compound & space group & case & functional & remark & energy of formation [eV] \\
\hline
Ag$_{5}$O$_{6}$I & No. 167 & neutral hydrogen in an interstitial position, 24-atom cell, chemical potentials of the pure elements & GGA-PBEsol & doubtful & -0.30 \\
SnMgO$_{2}$ & No. 6 & neutral oxygen-site vacancy (site 4 of 6), 24-atom cell, chemical potentials of the pure elements & r²SCAN+D3(BJ) & - & 6.50 \\
NiCo$_{2}$Si$_{6}$ & No. 164 & neutral cobalt-on-nickel antisite defect, 36-atom cell, chemical potentials of the pure elements & r²SCAN+rVV10 & doubtful: it includes the strain energy of another functional's geometry & -0.05 \\
Sc2InAl2N5 & Cm & neutral N vacancy (next to 2 Al, 2 In and 2 Sc), 30-atom cell, from the pure elements & r²SCAN & doubtful: it includes the strain energy of another functional's geometry & 3.38 \\
MoWS$_{2}$Se$_{2}$ & No. 156 & neutral molybdenum-site vacancy (next to 6 Se), 36-atom cell, chemical potentials of the pure elements & PET-OMat-S+D3(BJ) (machine-learned potential) & - & 4.67 \\
stannite-type SnZnCu$_{2}$S$_{4}$ & - & neutral interstitial sulfur, 32-atom cell, chemical potentials of the pure elements & MACE-MPA-0+D3(BJ) (machine-learned potential) & - & 1.79 \\
Al$_{2}$GaInP$_{4}$ & No. 160 & neutral phosphorus-on-gallium antisite defect, 32-atom cell, chemical potentials of the pure elements & SevenNet-l3i5 (machine-learned potential) & - & 1.98 \\
CuLa$_{3}$GeSe$_{7}$ & No. 173 & neutral selenium-site vacancy (site 3 of 3), 24-atom cell, chemical potentials of the pure elements & vdW-DF-C09 & doubtful: it includes the strain energy of another functional's geometry & 1.73 \\